When the etch step (*O)3Si(CH3) + HF(g) + HF(g) → (*O)2SiF(CH3) + *OH + HF(g) (HF breaking the Si-O back bond, with a second HF as the proton's relay) on α-cristobalite SiO2(101) surface with 4.9 Si-CH3 groups per nm² (in-plane cell area of 1.63 nm²) is calculated with RPBE//r2SCAN+rVV10 (remark: r2SCAN+rVV10 missed its lab check on barriers; a higher saddle may lie on the way; the saddle covers only a later part of the step; the saddle covers only part of the step), the reverse activation barrier with respect to the adsorbed final state is 0.00 eV.